| Compound | Space group | Case | Method | Remark | Result | observed |
|---|---|---|---|---|---|---|
| karrooite (MgTi2O5) | Cmcm | - | DFT-PBE | doubtful: it includes the strain energy of another functional's geometry | energy of formation -3.02 eV/atom | formation enthalpy = -2509.3 kJ/mol (298 K, solution calorimetry) |
| Sn2Pb2P2BrCl | P2/m | - | PET-OMAD-S (machine-learned potential) | - | bulk modulus 43 GPa | - |
| Hf$_6$S$_6$SeTe$_5$ | - | freestanding sheet | MACE-MPA-0 (machine-learned potential) | - | energy of mixing from HfSeS and HfTeS as such sheets -0.960 meV/atom | - |
| Al$_2$PSb | P3m1 | - | DFT-PBEsol | - | lattice constant a 4.095 Å; lattice constant c 6.772 Å | - |
| Ga2AlP3 | Imm2 | - | DFT (r2SCAN) | - | volume 20.4 Å³/atom | - |
| As$_4$In$_5$Sb | I$\bar{4}$m2 | (1 0 0) surface, 8.8 Å thin film | DFT-PBEsol | - | calculated band gap 0.67 eV | - |
| AsCu$_8$Sb$_3$ | P4mm | neutral Va$_{\mathrm{Sb}}$ (site 2 of 3), 24-atom cell, chemical potentials of the pure elements | PET-MAD-S 1.6 (machine-learned potential) | - | defect formation energy 1.48 eV | - |
| TiMo3C2N2 | P3m1 | - | DFT (r2SCAN) | - | net moment 0.10 μB/atom | - |
| NiAs-type vanadium phosphide | P6$_3$/mmc | (10$\bar{1}$0) surface, 10.9 Å thin film | DFT (LDA) | doubtful: it includes the strain energy of another functional's geometry | surface energy 2.04 J/m2 | - |
| CSc$_2$Se | R3m | neutral Va$_{\mathrm{C}}$, 28-atom cell, chemical potentials of the pure elements | PW91 | doubtful: it includes the strain energy of another functional's geometry | defect formation energy 0.79 eV | - |
| InAl3O6 | R-3 | neutral In-on-Al antisite (site 2 of 2), 30-atom cell | HSE06@PBE | - | calculated widest gap near the Fermi level 5.107 eV; calculated gap between filled and empty levels 5.107 eV | - |
| Ga$_2$In$_2$SSe$_3$ | P3m1 | Ge$_{\mathrm{Ga}}$ (next to 1 In and 3 Se), +1% biaxial strain in the (0001) plane (indexed on the ordered cell), 1 in 8 | DFT (LDA) | doubtful: it includes the strain energy of another functional's geometry | substitution energy 1.33 eV | - |
| WMoS3Te | P3m1 | under -1.5% of biaxial strain in the (0001) plane (on the ordered crystal's own axes) | PBE+D3(BJ) | - | lattice constant a 3.186 Å; lattice constant c 12.53 Å | - |
| rock-salt ScN | Fm-3m | (110) surface, 9.5 Å film | DFT (LDA) | - | electron affinity 3.36 eV | - |
| CGePbSi | P3m1 | As$_{\mathrm{Si}}$ (4-fold site), 12.5% As doping, -2.4% biaxial strain in the (0001) plane | mBJ | - | calculated gap between filled and empty levels 0.000 eV | - |
| MgO$_2$Zn | P3m1 | neutral Va$_{\mathrm{Mg}}$, 36-atom cell, chemical potentials of the pure elements | MACE-MPA-0 (machine-learned potential) | - | defect formation energy 6.59 eV | - |
| GeHf$_3$N$_8$Sn$_4$ | Pm | - | DFT (LDA) | - | mean distance from Ge to its 4 nearest neighbours 1.865 Å; mean distance from Hf to its 4 nearest neighbours 2.037 Å | - |
| Ta2Nb4C3 | P-3m1 | - | SevenNet-l3i5 (machine-learned potential) | - | shear modulus (Hill average) 83.90 GPa; Young's modulus (Hill average) 222.6 GPa; elastic constant C11 325.5 GPa; elastic constant C12 121.5 GPa; elastic constant C13 159.7 GPa; elastic constant C33 415.3 GPa | - |
| magnesium germanium nitride | P3m1 | neutral Va$_{\mathrm{N}}$ (next to 3 Ge and 1 Mg), +2% biaxial epitaxial strain on (0001) (ordered-phase indexing), 36-atom simulation cell, elemental phases as reference | DFT-PBEsol | - | defect formation energy 2.32 eV | - |
| SrTiO3 | R3m | - | PBEsol0 | - | calculated band gap 4.30 eV | SrTiO3 (perovskite): band gap = 3.2 eV (n-type anode, band-gap light photon energy) |
| tin monoxide | Pmn2$_1$ | freestanding sheet, 3L | PBE+D3(BJ) | - | cleavage energy 0.42 J/m2 | - |
| Pd$_2$Se$_3$Te | P2$_1$ | (1 0 0) surface, 18.2 Å thin film | DFT (r2SCAN) | - | electron affinity 4.34 eV | - |
| V2CO | R-3m | (11-20) surface, 4.4 Å film | DFT-PBEsol | - | work function 4.06 eV | - |
| GeSb$_2$SeTe$_3$ | - | neutral Va$_{\mathrm{Sb}}$ (next to 3 Se and 3 Te) in a sheet, 28 atoms per supercell | DFT-PBEsol | - | height between the outermost atoms 10.52 Å; mean outward shift of the defect site's first shell of neighbours -0.025 Å; largest shift of a host atom 0.423 Å | - |
| SnGe9 | Cm | Si substituting for Ge (site 5 of 9), 1 in 27 | DFT-PBEsol | - | lattice constant a 7.052 Å; lattice constant b 4.073 Å; lattice constant c 16.81 Å; mean distance from the doped site to its 4 nearest neighbours 2.433 Å; change in volume per atom -0.470 % | - |
| InN$_3$ScY | I4mm | - | DFT-PBE | - | lowest optical phonon at the zone centre (negative if imaginary) 85.97 cm⁻¹ | - |
| ilmenite-type magnesium metagermanate | R$\bar{3}$ | neutral H$_{\mathrm{i}}$, 40-atom cell, chemical potentials of the pure elements | DFT-PBEsol | - | defect formation energy 2.47 eV | - |
| GaAl3S6 | Cm | (010) surface, 7.2 Å film | HSE06@PBE | - | ionization energy 6.57 eV | - |
| MoAlB MAB phase | Cmcm | (001) surface, 7.7 Å film | DFT-PBEsol | - | work function 4.44 eV | - |
| epsilon-tricopper antimonide | - | - | MACE-MPA-0 (machine-learned potential) | - | energy of formation 0.07 eV/atom | Cu3Sb (phase not stated): formation enthalpy = -2.5 kcal/mol, or -0.0271 eV/atom (298 K) |
| MgSSeZn | P3m1 | (11$\bar{2}$0) surface, 6.1 Å thin film | DFT-PBE | - | ionization energy 6.09 eV | - |
| tetragonal BaO2 | I4/mmm | - | HSE06@PBE | - | calculated widest gap near the Fermi level 3.946 eV; calculated gap between filled and empty levels 3.946 eV | - |